Computed values

Calculations on the (100) surface plane of CaRhNiSi2 (space group I-4m2) (4.0 Å thick layer) with PBEsol yield a work function Φ of 4.11 eV. With r²SCAN+rVV10, we obtain for the (001) surface of Sc2FeC2 (space group C2/m) (10.8 Å film) a work function Φ of 3.11 eV. With HSE06, we obtain for the (11-20) surface plane of MAX-phase V2CGe (4.5 Å thick layer) a work function Φ of 4.26 eV. With optPBE-vdW, we obtain for a 2D sheet of Zr3TaSe8 a work function Φ of 5.19 eV. With PBEsol, we obtain for the (001) surface plane of Co2Cu5 (space group C2/m) (7.6 Å thick layer) a work function Φ of 4.65 eV. With v2-sregTM, we obtain for the (10-10) surface plane of D019 Ti3In (space group P63/mmc) (10.1 Å thick layer) a work function Φ of 4.25 eV. With PBEsol, we obtain for a (11-20)-oriented film of Ni2AgIn2 (ca. 9 Å thick, outermost silver exchanged for cobalt) a work function Φ of 4.50 eV. With HISS, we obtain for a (110)-oriented film of WRu2Si (~8 Å thick, indexed on the ordered crystal's axes) a work function Φ of 4.82 eV. Calculations on a (0001) film of Rh2Pd3 (about 11 Å thick ({111} on the underlying cubic axes)) with HISS yield a work function Φ of 4.89 eV. With HSE03, we obtain for the (10-10) surface plane of SrNiCu2Ga4 (space group R-3m) (4.7 Å thick layer) a work function Φ of 3.68 eV. With PBEsol, we obtain for a (100) film of YNi2Sb2 (about 9 Å thick (on the ordered crystal's own axes), with Cu for the outermost Ni) a work function Φ of 4.27 eV. With HSE06, we obtain for the (010) surface of LaPdCuSn2 (space group P21/m) (11.1 Å film) a work function Φ of 4.02 eV. With HSE06, we obtain for a (101)-oriented film of NbIr (ca. 9 Å thick, outermost niobium exchanged for vanadium) (remark: doubtful) a work function Φ of 4.38 eV. Calculations on the (11-20) surface plane of BeHfSi (space group P63/mmc) (9.2 Å thick layer) with r²SCAN yield a work function Φ of 4.60 eV. Calculations on a 2D sheet of V2S (space group P4/nmm) (number of layers: 2) with r²SCAN yield a work function Φ of 4.35 eV. Calculations on the (100) surface plane of CoNi2Cu (space group I4/mmm) (3.5 Å thick layer) with LDA yield a work function Φ of 5.04 eV. With HSE06, we obtain for the (010) surface plane of HfTi2Sb (space group Cmcm) (10.0 Å thick layer) a work function Φ of 3.21 eV. With LDA, we obtain for the (110) surface plane of Mg2ScZn (space group P4mm) (8.9 Å thick layer) a work function Φ of 3.79 eV. With SOGGA, we obtain for the (100) surface of CeIr2Ge2 (space group P4/nmm) (8.4 Å film) a work function Φ of 4.24 eV. With N12, we obtain for the (11-20) surface plane of Ta3NbC2N2 (space group P-6m2) (6.0 Å thick layer) a work function Φ of 3.92 eV. With MGGAC, we obtain for the (010) surface plane of Pd3Ag2Sn (space group Cmmm) (18.4 Å thick layer) a work function Φ of 4.41 eV. With optB88-vdW, we obtain for the (110) surface plane of HfTi4C5 (space group I4/mmm) (4.4 Å thick layer) a work function Φ of 3.93 eV. With r²SCAN+SOC, we obtain for the (110) surface plane of Ta3Ag2 (space group I4/mmm) (9.5 Å thick layer) a work function Φ of 4.64 eV. Calculations on the (10-10) surface plane of C14 MgIr2 (13.4 Å thick layer) with PBEsol yield a work function Φ of 4.27 eV.